Computed values

Task: estimate the r²SCAN result for As2Ru2SeTe [P-1] (remark: doubtful).
Answer: hole effective mass (harmonic mean over directions) 0.545 m₀

Q: What does DFT-LDA give for C8H7BrSe2 [P-1]?
A: The hole effective mass (harmonic mean over directions) is 1.957 m₀.

Task: estimate the r²SCAN result for Ga6InSb7 [R3].
Answer: hole effective mass (harmonic mean over directions) 0.049 m₀

Q: What does r2SCAN+D3(BJ)-ATM give for C7H3F2N [P2_1/m] (remark: doubtful)?
A: The hole effective mass (harmonic mean over directions) is 3.151 m₀.